When the reaction La-O + H2 → La-H + H-O of one molecule with one La-O bond in glassy La2O3 (at one 2.39 Å bond picked for a low transition state and for a low product, with the attacked La bonded to 6 O, and the leaving O to 3 La at angles of 105° and 106° to the bond, in the product) is calculated with r2SCAN+rVV10 (remark: a learned potential made the glass; other bonds change too; the attacked bond doesn't fully break), the net atomic charge on the attacked La (Bader) is 2.10 e, the Bader charge q(O) of the leaving atom is -1.42 e, the atoms-in-molecules (AIM) net charge of the molecule's attacking hydrogen is -0.65 e and the atoms-in-molecules (AIM) net charge of the transferred hydrogen is 0.64 e. When the reaction La-O + HCl → La-Cl + H-O of one molecule with one La-O bond in glassy La2Hf2O7 (at one 2.41 Å bond picked for a low transition state and for a low product, with the attacked La bonded to 6 O, and the leaving O to 1 Hf and 2 La at angles of 86° and 117° to the bond, in the product) is calculated with r2SCAN+rVV10 (remark: a learned potential made the glass; other bonds change too; the molecule falls apart with no barrier; the attacked bond doesn't fully break), the net atomic charge on the attacked La (Bader) is 2.13 e, the Bader charge q(O) of the leaving atom is -1.38 e, the net atomic charge of the molecule's Cl from Bader analysis is -0.76 e and the atoms-in-molecules (AIM) net charge of the transferred hydrogen is 0.63 e.